formula; symmetry; theory; spin-orbit-induced spin splitting in the valence band [meV]; valence-band spin-splitting coefficient α [eV Å]; SOC-induced conduction-band spin splitting [meV]; conduction band spin splitting parameter αc [eV Å]
Br5Te2Zr; C2/m, #12; r²SCAN + spin-orbit coupling; 0.00; 0.00; 0.00; 0.00